First-principles data

Within r2SCAN+rVV10, rhombohedral K3TaSeS3 (space group R3c) is found to have a frequency of the lowest Γ-point optical mode of 44 1/cm, a maximum zone-center phonon frequency with LO-TO splitting of 440 1/cm and a mean polar phonon frequency of 99 1/cm.

Within r2SCAN, CaLuAlSi2 (space group Pnma) is found to have a formation energy from the elements of -0.6 eV/atom.

rhombohedral InAl4BiSb4 (space group R3m) (wavelength: 940, thickness: 800, diameter: 10, bias: 2.8, gap: HSE06, bands: hse06) was studied in HSE06, with r2SCAN's spin-orbit correction, where its calculated band gap energy Eg of the photodiode material equals 0.96 eV.

tetragonal Re4RuAl3 (space group P4/mmm) was studied in time-dependent LDA, where its main EELS peak energy (TDDFT) equals 24.8 eV.